Calculated properties

* a-InGaZnO (In:Ga:Zn = 1:1:4), O atom (bonded to 1 In and 3 Zn; 3.76 Å from the defect) at an O vacancy holding two H (charge +2; as one H on metal and a hydroxyl; the missing O was bonded to 1 Ga and 2 Zn; nearest metals Ga at 1.8 Å, Zn at 1.9 Å, Zn at 2.9 Å, Ga at 3.3 Å and Zn at 3.4 Å): r²SCAN (remark: not checked against measurements; a learned potential made the glass; without the cell's charged background, about 0.2 eV higher per unit of positive charge; with the core hole its sign may differ) initial-state O 1s binding-energy shift (relative to its element's mean in the defect-free film) 0.40 eV, initial-state O 1s binding-energy shift (relative to the same atom without the defect) 0.00 eV
* a-InGaZnO (In:Ga:Zn = 3:2:1), O atom (bonded to 2 In, 1 Ga and 1 Zn; 3.90 Å from the defect) at interstitial H (charge -1; as a hydroxyl; nearest metals Zn at 2.3 Å, Ga at 2.5 Å, In at 2.7 Å, In at 2.7 Å and In at 2.7 Å): r²SCAN (remark: not checked against measurements; a learned potential made the glass; it may ionize in a larger cell; metals trap two of the electrons, and in HSE06 such forms are almost never as stable as charge +1; includes a lasting rearrangement of the glass; without the cell's charged background, about 0.2 eV higher per unit of positive charge; with the core hole its sign may differ) initial-state O 1s binding-energy shift (relative to its element's mean in the defect-free film) 0.43 eV, initial-state O 1s binding-energy shift (relative to the same atom without the defect) 0.06 eV
* non-crystalline In-Ga oxide of metal composition In:Ga = 1:1, O atom (bonded to 1 In and 2 Ga; 3.63 Å from the defect) at interstitial H (charge -1; as H on metal; nearest metals In at 1.7 Å, In at 2.0 Å, Ga at 3.2 Å, Ga at 3.5 Å and In at 3.5 Å): r²SCAN (remark: not checked against measurements; a learned potential made the glass; usually not the lowest form at this charge; includes a lasting rearrangement of the glass; without the cell's charged background, about 0.2 eV higher per unit of positive charge; with the core hole its sign may differ) initial-state O 1s binding-energy shift (relative to its element's mean in the defect-free film) -0.15 eV, initial-state O 1s binding-energy shift (relative to the same atom without the defect) -0.07 eV
* non-crystalline In-Ga oxide of metal composition In:Ga = 1:5, O atom (bonded to 3 Ga; 3.11 Å from the defect) at an O vacancy (charge 0; the missing O was bonded to 3 Ga; nearest metals Ga at 1.5 Å, Ga at 1.6 Å, Ga at 2.2 Å, Ga at 3.5 Å and Ga at 3.9 Å): r²SCAN (remark: not checked against measurements; a learned potential made the glass; with the core hole its sign may differ) initial-state O 1s binding-energy shift (relative to its element's mean in the defect-free film) -0.64 eV, initial-state O 1s binding-energy shift (relative to the same atom without the defect) -0.42 eV
* a-InGaZnO4 cooled at a rate of 3 × 10¹² K/s, O atom (bonded to 2 Ga and 1 Zn; to 3 Ga without the defect; 2.70 Å from the defect) at an O vacancy (charge +2; the missing O was bonded to 1 In, 1 Ga and 2 Zn; nearest metals Zn at 2.1 Å, Zn at 2.3 Å, In at 2.5 Å, Zn at 3.0 Å and Ga at 3.1 Å): r²SCAN (remark: not checked against measurements; a learned potential made the glass; includes a lasting rearrangement of the glass; without the cell's charged background, about 0.2 eV higher per unit of positive charge; with the core hole its sign may differ) initial-state O 1s binding-energy shift (relative to its element's mean in the defect-free film) 0.34 eV, initial-state O 1s binding-energy shift (relative to the same atom without the defect) 0.53 eV
* amorphous Ga-Zn oxide (Ga:Zn = 5:1), O atom (neighbours Ga at 1.81 Å (which has 4 O), Ga at 1.84 Å (4 O), Zn at 2.12 Å (5 O); 2.68 Å from the defect) at an O vacancy holding one H (charge +1; as H on metal; the missing O was bonded to 3 Ga; nearest metals Ga at 2.0 Å, Ga at 2.4 Å, Ga at 2.5 Å, Ga at 3.1 Å and Zn at 3.5 Å): r²SCAN (remark: not checked against measurements; a learned potential made the glass; without the cell's charged background, about 0.2 eV higher per unit of positive charge; with the core hole its sign may differ) initial-state O 1s binding-energy shift (relative to its element's mean in the defect-free film) -0.07 eV, initial-state O 1s binding-energy shift (relative to the same atom without the defect) -0.36 eV
* amorphous In-Ga-Zn oxide (In:Ga:Zn = 4:2:3), O atom (bonded to 4 In; 2.49 Å from the defect) at an O vacancy holding one H (charge -1; as H on metal; the missing O was bonded to 3 In; nearest metals In at 1.4 Å, In at 2.1 Å, In at 2.3 Å, Zn at 2.9 Å and Zn at 3.3 Å): r²SCAN (remark: not checked against measurements; a learned potential made the glass; it may ionize in a larger cell; metals trap two of the electrons, and in HSE06 such forms are almost never as stable as charge +1; without the cell's charged background, about 0.2 eV higher per unit of positive charge; with the core hole its sign may differ) initial-state O 1s binding-energy shift (relative to its element's mean in the defect-free film) -0.55 eV, initial-state O 1s binding-energy shift (relative to the same atom without the defect) 0.17 eV
* a-InGaZnO (In:Ga:Zn = 3:1:1), O atom (bonded to 1 In, 1 Ga and 2 Zn; 3.17 Å from the defect) at an O vacancy (charge +2; the missing O was bonded to 2 In and 2 Zn; nearest metals In at 2.0 Å, Zn at 2.3 Å, Zn at 2.3 Å, In at 3.0 Å and Zn at 3.4 Å): r²SCAN (remark: not checked against measurements; a learned potential made the glass; includes a lasting rearrangement of the glass; without the cell's charged background, about 0.2 eV higher per unit of positive charge; with the core hole its sign may differ) initial-state O 1s binding-energy shift (relative to its element's mean in the defect-free film) 1.16 eV, initial-state O 1s binding-energy shift (relative to the same atom without the defect) 0.33 eV
* amorphous In2O3, O atom (bonded to 4 In; 3.78 Å from the defect) at interstitial H (charge +1; as a hydroxyl; nearest metals In at 2.6 Å, In at 2.6 Å, In at 2.6 Å, In at 3.1 Å and In at 3.5 Å): r²SCAN (remark: not checked against measurements; a learned potential made the glass; without the cell's charged background, about 0.2 eV higher per unit of positive charge; with the core hole its sign may differ) initial-state O 1s binding-energy shift (relative to its element's mean in the defect-free film) 0.60 eV, initial-state O 1s binding-energy shift (relative to the same atom without the defect) 0.09 eV
* amorphous In-Ga-Zn oxide (In:Ga:Zn = 2:2:1), O atom (neighbours Ga at 1.81 Å (which has 4 O), In at 2.01 Å (5 O), Zn at 2.07 Å (4 O)), defect-free, quenched sample 4: r²SCAN (remark: not checked against measurements; a learned potential made the glass) initial-state O 1s binding-energy shift (relative to its element's mean in the defect-free film) -0.17 eV
* amorphous In-Ga-Zn oxide (In:Ga:Zn = 10:1:1), O atom (of a hydroxyl; neighbours In at 2.12 Å (which has 6 O), In at 2.20 Å (5 O); H at 0.968 Å; 0.97 Å from the defect) at an O vacancy holding two H (charge +2; as one H on metal and a hydroxyl; the missing O was bonded to 3 In; nearest metals In at 1.8 Å, In at 2.3 Å, In at 2.3 Å, In at 3.2 Å and In at 3.6 Å): r²SCAN (remark: not checked against measurements; a learned potential made the glass; without the cell's charged background, about 0.2 eV higher per unit of positive charge; with the core hole its sign may differ) initial-state O 1s binding-energy shift (relative to its element's mean in the defect-free film) 0.74 eV, initial-state O 1s binding-energy shift (relative to the same atom without the defect) 1.20 eV
* a-InGaZnO (In:Ga:Zn = 5:1:3), O atom (bonded to 3 In and 1 Zn; 3.32 Å from the defect) at an O vacancy holding one H (charge -1; as H on metal; the missing O was bonded to 2 In, 1 Ga and 1 Zn; nearest metals In at 1.8 Å, In at 1.9 Å, In at 2.7 Å, In at 3.3 Å and Ga at 3.6 Å): r²SCAN (remark: not checked against measurements; a learned potential made the glass; it may ionize in a larger cell; metals trap two of the electrons, and in HSE06 such forms are almost never as stable as charge +1; without the cell's charged background, about 0.2 eV higher per unit of positive charge; with the core hole its sign may differ) initial-state O 1s binding-energy shift (relative to its element's mean in the defect-free film) -0.02 eV, initial-state O 1s binding-energy shift (relative to the same atom without the defect) -0.11 eV
* a-InGaZnO (In:Ga:Zn = 1:1:2), O atom (bonded to 1 In and 3 Zn; 2.55 Å from the defect) at an O vacancy holding two H (charge 0; as two H on metals; the missing O was bonded to 2 In and 2 Zn; nearest metals Zn at 2.1 Å, Zn at 2.2 Å, In at 2.2 Å, In at 2.5 Å and Zn at 3.5 Å): r²SCAN (remark: not checked against measurements; a learned potential made the glass; with the core hole its sign may differ) initial-state O 1s binding-energy shift (relative to its element's mean in the defect-free film) 0.09 eV, initial-state O 1s binding-energy shift (relative to the same atom without the defect) 0.26 eV
* amorphous In-Ga oxide (In:Ga = 1:2), O atom (of a hydroxyl; neighbours In at 2.13 Å (which has 6 O), In at 2.17 Å (6 O); H at 0.980 Å; 0.98 Å from the defect) at interstitial H (charge +1; as a hydroxyl; nearest metals Ga at 2.4 Å, In at 2.5 Å, Ga at 2.6 Å, In at 2.7 Å and Ga at 2.8 Å): r²SCAN (remark: not checked against measurements; a learned potential made the glass; without the cell's charged background, about 0.2 eV higher per unit of positive charge; with the core hole its sign may differ) initial-state O 1s binding-energy shift (relative to its element's mean in the defect-free film) 0.10 eV, initial-state O 1s binding-energy shift (relative to the same atom without the defect) 0.48 eV
* a-InGaZnO (In:Ga:Zn = 1:3:2), O atom (bonded to 1 In and 2 Ga; 3.20 Å from the defect) at an O vacancy holding one H (charge +1; as H on metal; the missing O was bonded to 2 In and 1 Ga; nearest metals Ga at 1.8 Å, In at 2.1 Å, In at 2.2 Å, Ga at 3.1 Å and Ga at 3.2 Å): r²SCAN (remark: not checked against measurements; a learned potential made the glass; without the cell's charged background, about 0.2 eV higher per unit of positive charge; with the core hole its sign may differ) initial-state O 1s binding-energy shift (relative to its element's mean in the defect-free film) 0.50 eV, initial-state O 1s binding-energy shift (relative to the same atom without the defect) 0.11 eV
* a-InGaZnO (In:Ga:Zn = 4:1:1), O atom (bonded to 2 In and 1 Ga; 2.93 Å from the defect) at an O vacancy (charge 0; the missing O was bonded to 3 In and 1 Ga; nearest metals Ga at 1.5 Å, In at 1.8 Å, In at 2.3 Å, In at 2.8 Å and In at 3.8 Å): r²SCAN (remark: not checked against measurements; a learned potential made the glass; with the core hole its sign may differ) initial-state O 1s binding-energy shift (relative to its element's mean in the defect-free film) -0.13 eV, initial-state O 1s binding-energy shift (relative to the same atom without the defect) -0.09 eV